[DFT-HSE06] LaIrAl (P-62m): D(E) averaged from about 0.2 eV below to about 0.2 eV above EF = 0.575 states/eV per atom